Computed values

At the r2SCAN on HSE06 geometries level, a defect pair of hydrogen at an interstitial site and substitutional calcium on the yttrium site in bixbyite O₃Y₂ (charge -1, spin 1/2, on the Y site with 6 O at a mean 2.28 Å, about C1 symmetry, nucleus: O with 4 Y at 2.25 to 2.32 Å, 2.76 Å from the atom with the most spin) (remark: this charge is never the stable one; in a test radical the isotropic part was over 25% off the all-electron value) shows a ¹⁷O A_iso of -7.87 MHz and an axial component of the ¹⁷O hyperfine tensor, (A∥ − A_iso)/2 of -4.50 MHz.

According to LDA, a bilayer of H-MoSTe (S-Mo-Te from the bottom) midway between AbA BcB and AbA CaC stacking (sites labeled bottom to top, uppercase for anions and lowercase for cations) (remark: not checked against measurements; rough, as the gap is nearly or fully closed) has a relative energy with respect to AbA BcB stacking of 34.88 meV per unit cell, an interlayer distance between facing atomic planes of 3.230 Å and a ΔV (top vacuum − bottom vacuum) of 2518.5 mV.

According to one-shot HSE06 on r2SCAN+rVV10 orbitals and geometries, a polar o-phase (Pca21) ZrO₂ (100) film with 6 layers of metal ions and vacuum on both sides (polarization ∥ c, clean 1 × 2 supercell (51 Å²), 1 Sn in place of Zr, outermost cation layer) (remark: not checked against measurements; the doped film is only metastable) has a solution energy (taking up rutile SnO2 and giving off monoclinic ZrO2) of -0.028 eV per Sn.

According to B3LYP-D4/C-PCM, the transition state in the aqueous oxidation of the Ge-Ge bond of GeH2(GeH3)-GeH3 (a cluster model of germanium) by HO2⁻ (no further explicit waters, etchant at 1 mol/L, one-step oxidation; at this point: 2 Ge-O bonds form, Ge-Ge breaks and O-O breaks) has a Ge–Ge(leaving group) distance of 2.669 Å, an imaginary-mode frequency νi (magnitude) of 401 cm⁻¹, a d(Ge–O) of the forming bond of 2.537 Å and an angle of the bond being formed to the leaving-group bond of 44 degrees.

At the HSE06 ΔSCF on r2SCAN+rVV10 geometries level, an O atom (bonded to C) of intact adsorbed CO2 on amorphous HfO₂ surface at a coverage of 6.7 F atoms per nm² (at a coverage of 0.84/nm²) (remark: its lab check passed, but had no case like this; one small patch, and a learned potential made the glass; the surface is metastable, as it has a lower form; a bond of the surface opens; less sure, as electrons probably drifted into a level that the hole pulls down) shows an O 1s binding energy (referenced to the vacuum level of the adsorbate-free surface, calibrated to one measured line) of 541.36 eV and an O 1s CLS relative to the substrate component of 5.73 eV.

According to HSE, the Si_2O≡Si• dangling bond with added NH₂, near the Al₂O₃/Si(001) interface (0.6 Å inside the Si from interface 2, where its bottom (001) surface meets Al₂O₃) (remark: one site in one model; shallow levels aren't counted; a lower structure may be missing; the passivant also bonds to other atoms) has a stable charge state throughout the Si band gap of 0.00 e.

At the PBEsol on rescaled r2SCAN geometries level, the defect complex of Ti_Al with off-centre O_Ni in AlNi (Pm-3m) (CsCl-type structure, 108-site supercell, pair separation 4.50 Å, lattice-site separation 4.75 Å, no shared host neighbors, O coordinated by 4 Al and 1 Ni) (remark: not checked against measurements; may include binding to the vacancy beside O) shows a binding energy Eb (positive values indicate an attractive interaction) of 0.057 eV.

At the HSE06 on r2SCAN geometries level, an O atom (bonded to 2 In and 2 Zn; 2.85 Å from the defect) at an O vacancy holding two H (charge 0; as two H on metals; the missing O was bonded to 2 In, 1 Ga and 1 Zn; nearest metals In at 2.0 Å, Ga at 2.3 Å, Zn at 2.6 Å, In at 2.6 Å and Zn at 3.5 Å) in amorphous InGaZnO₄ with a low mass density of 4.75 g cm⁻³ (remark: such values missed their lab check; a learned potential made the glass; includes a lasting rearrangement of the glass; the sign means little, as η is near 1) shows a NQCC C_Q for ¹⁷O of -1.97 MHz.

According to transition-state theory with Eckart tunneling on ωB97M-V//ωB97X-D3(BJ), the gas-phase protolysis Mo((CH3)3CN)2Cl2 + CH3OH → Mo((CH3)3CN)2(CH3O)Cl + HCl (remark: this method missed its lab check on rates) has a decadic logarithm of the fraction of reactive collisions in the infinite-pressure limit at 100 °C of -9.9, a decadic logarithm of the fraction of reactive collisions in the infinite-pressure limit at 200 °C of -9.0, a decadic logarithm of the fraction of reactive collisions in the infinite-pressure limit at 300 °C of -8.4 and a decadic logarithm of the fraction of reactive collisions in the infinite-pressure limit at 400 °C of -7.9.

At the LAK on r2SCAN geometries level, an O atom (bonded to 4 Zn; 2.93 Å from the defect) at interstitial H (charge -1; as a hydroxyl; nearest metals Zn at 2.3 Å, Zn at 2.3 Å, Ga at 2.4 Å, Zn at 2.4 Å and Zn at 2.6 Å) in amorphous Ga-Zn oxide (Ga:Zn = 1:5) (remark: such values missed their lab check; a learned potential made the glass; it may ionize in a larger cell; metals trap two of the electrons, and in HSE06 such forms are almost never as stable as charge +1) shows a NQCC C_Q for ¹⁷O of 1.64 MHz.

At the RPBE//rev-vdW-DF2 level, COOH/HfN(100) with mixed Hf/N termination (remark: the same calculation in rev-vdW-DF2 missed its lab check) shows a formation energy w.r.t. H₂O(g) + CH₄(g) + H₂(g) of 1.18 eV.

At the HSE06 on r2SCAN+rVV10 geometries level, polar orthorhombic (Pca21) Hf0.5Zr0.5O2 with Lu on 6.25% of the cation sites and compensating vacancies on 1.56% of the O sites ((111) film at +2% biaxial strain, one quasi-random Hf15Zr15Lu2O63 cell, uniform polarization reversal with oxygen crossing the cation planes, through Pbcm) (remark: not checked against measurements) shows a polarisation switching barrier of 190.3 meV per formula unit.

At the LAK on r2SCAN geometries level, an O atom (bonded to 1 In and 2 Ga; 3.71 Å from the defect) at an O vacancy (charge +2; the missing O was bonded to 1 In and 2 Ga; nearest metals Ga at 2.1 Å, Ga at 2.3 Å, In at 3.2 Å, In at 3.4 Å and Ga at 3.5 Å) in non-crystalline In–Ga–Zn oxide with [In]:[Ga]:[Zn] = 1:2:1 (remark: such values missed their lab check; a learned potential made the glass; the structure isn't a minimum in HSE06; includes a lasting rearrangement of the glass) shows a NQCC C_Q for ¹⁷O of 4.83 MHz.

According to PBEsol ΔSCF on r2SCAN geometries, a defect pair of substitutional antimony on the silicon site and substitutional phosphorus on the germanium site in zinc blende Si₀.₅Ge₀.₅ (F-43m) (an ordered alloy, charge 0, atom: Ge with 3 Si at 2.37 to 2.39 Å and 1 Sb at 2.62 Å, 2.6 Å from the defect) (remark: such values missed their lab check; one k-point can split like atoms by about 0.3 eV) has a Ge 2p BE shift vs. pristine crystal of 0.00 eV.

According to RPBE ΔSCF on r2SCAN+rVV10 geometries, a C atom (bonded to 3 H and C; 3.2 Å above the adsorbate-free surface's top heavy atom; one of 5 alike) of intact adsorbed W(NtBu)2(NMe2)2 on clean C54 TiSi₂(001) surface (at a coverage of 0.64/nm²) (remark: its lab check passed, but had no case like this; the thin slab distorts; the surface is metastable, as it has a lower form; partly dissociated, with a bond stretched by over 18%; a bond of the surface opens) has an EB(C 1s) (EF = 0, calibrated to one experimental line) of 284.48 eV.

At the r2SCAN+rVV10 level, clean CoSi₂(111) (Si-Co-Si trilayer at the surface) after uptake of 12.8 Br/nm² (1.10 nm² supercell) (remark: a rebuilt layer, which a real surface needn't reach) shows an average Bader charge, before surface modification, on surface Co atoms that receive 1 added Br of -1.02 e, an avg. Bader partial charge, surface Co carrying 1 added Br, after modification of -0.54 e, a mean Co–Si back-bond length before modification, for back bonds that stay intact, surface Co bonded to 1 of the added Br of 2.291 Å and an average length of the unbroken Co–Si back bonds after surface modification, for surface Co atoms with 1 added Br attached of 2.330 Å.